Cu₂HgSiTe₃Se [Cm], Hg-site vacancy (V_Hg)
functional: r2SCAN+rVV10 with HSE06 band edges
transition level above valence band (0/-1): 0.02 eV
transition level below conduction band (0/-1): 0.68 eV
transition level above valence band (-1/-2): 0.08 eV
transition level below conduction band (-1/-2): 0.62 eV

Ag2SnTeSe2 [Cmc21], Sb on Sn's site, in the growth that favours it most
functional: r2SCAN+rVV10 with HSE06 band edges
formation energy with Fermi level at valence band top (charge +1): 0.28 eV
formation energy with Fermi level at valence band top (charge 0): 0.61 eV
formation energy with Fermi level at valence band top (charge -1): 1.06 eV

beta-trisilicon tetranitride [P6₃/m], H-O pair (Hᵢ–O_N)
functional: HSE06 hybrid DFT
remark: the host may rearrange around O_N–H_i(-4); some electrons of O_N–H_i(-4) may be the host's own; O_N–H_i(-4) may not be converged
net spin moment (charge -4): 0 μB

Co4SnS8 [F-43m], (110) surface, ending in half a plane of S over Co, half a plane of S and Co2SnS4, from the bulk band edges
functional: HSE06 hybrid DFT
electron affinity: 4.99 eV

thallium nickelate [Pnma], (100) slab, 2 O termination above TlO
functional: r2SCAN meta-GGA
moment within spheres of topmost atoms (Ni): 0.92 μB

Mn₂FeWO₆ [P1], (001) slab, Fe termination above 3 O, from the bulk band edges
functional: r2SCAN+U
ionization potential: 4.84 eV

InGa₃Sb₄ [P4̄3m], (110) slab, InGaSb₂ termination above Ga₂Sb₂, from the bulk band edges
functional: HSE06 hybrid DFT
ionization potential: 4.75 eV

α-titanium aluminium carbide 312, (0001) slab, Ti termination above C
functional: r2SCAN meta-GGA
work function: 4.71 eV

hexagonal lanthanum sesquioxide, vacancy-mediated O self-diffusion, 2+ charge state
functional: RPA+ on r2SCAN's orbitals
remark: not checked against measurements
migration barrier (one hop, over the shortest distance, 2.89 Å): 0.79 eV

indium orthovanadate-III, Si incorporated on the vanadium sublattice (Si_V)
functional: HSE06 hybrid DFT
transition level above valence band (0/-1): 1.33 eV
transition level below conduction band (0/-1): 3.38 eV

Zn5Te4S [Imm2], Te vacancy, site 4d at 0 0.3 0.29
functional: r2SCAN+rVV10 with HSE06 band edges
transition level above valence band (+2/0): 0.52 eV
transition level below conduction band (+2/0): 1.45 eV
transition level above valence band (0/-2): 1.45 eV
transition level below conduction band (0/-2): 0.52 eV

LaAuZn3 [Cmcm], (001) surface, ending in half a plane of Zn over LaAuZn
functional: r2SCAN meta-GGA
work function: 3.73 eV

magnesium germanium nitride [Cm], Mg-site vacancy (V_Mg), Wyckoff position 2a at (0.25, 0, 0.75), chemical potentials set by the host's decomposition phases
functional: r2SCAN with HSE06 band edges
remark: further charges may be stable
formation energy with Fermi level in mid gap: 4.95 eV

θ-Al2O3 [C2/m], F on O's site, site 4i at 0.16 0 0.61, in the growth that favours it most
functional: r2SCAN with HSE06 band edges
remark: further charges may be stable
formation energy with Fermi level in mid gap: -0.27 eV

Rb₂Cu₂TiS₄ [P4₂/mcm], Co incorporated on the Cu sublattice (Co_Cu), under the most favorable growth conditions for the defect
functional: r2SCAN with HSE06 band edges
remark: further charges may be stable
formation energy with Fermi level in mid gap: 0.01 eV

Si2ON2 [Cmc21], S on O's site
functional: r2SCAN with HSE06 band edges
transition level above valence band (+1/0): 0.81 eV
transition level below conduction band (+1/0): 5.79 eV
transition level above valence band (0/-2): 5.97 eV
transition level below conduction band (0/-2): 0.64 eV

Zr5In2C3 [R-3m], (0001) surface, ending in Zr over C
functional: r2SCAN meta-GGA
work function: 4.52 eV

ZnSnBi₂ [I4̄2d], (101) slab, Zn termination above Bi
functional: r2SCAN+rVV10
work function: 4.51 eV

MgIn2N2 [R-3m], (10-14) surface, ending in In over N
functional: r2SCAN meta-GGA
tensile surface stress averaged over directions: 1.0 N/m

Ag₂CuAsO₄ [P1], N incorporated on the O sublattice (N_O), Wyckoff 1a (0.09, 0.26, 0.26), at the chemical potential limit that most favors the defect
functional: r2SCAN with HSE06 band edges
formation energy with Fermi level at valence band top (charge -1): 4.02 eV

LuYO₃ [C2], (111̄) slab, O termination above LuO, O and 2 Y, from the bulk band edges
functional: r2SCAN meta-GGA
ionization potential: 5.00 eV

Na₃NdSc₂Te₆ [C2/m], Mg incorporated on the Nd sublattice (Mg_Nd)
functional: r2SCAN+rVV10 with HSE06 band edges
remark: 4f levels left out
transition level above valence band (0/-1): 0.02 eV
transition level below conduction band (0/-1): 1.49 eV

BaSr₃Ti₄O₁₂ [I4mm], neutral Sr-site vacancy (V_Sr), 4b site (0, 0.5, 0.5), under Sr-rich conditions
functional: r2SCAN meta-GGA
unrelaxed formation energy: 10.45 eV
change of net moment: 0.0 μB

rock salt calcium monoselenide, Se-site vacancy (V_Se)
functional: r2SCAN+rVV10 with HSE06 band edges
remark: further charges may be stable
transition level above valence band (+2/+1): 1.19 eV
transition level below conduction band (+2/+1): 1.77 eV
transition level above valence band (+1/0): 2.31 eV
transition level below conduction band (+1/0): 0.65 eV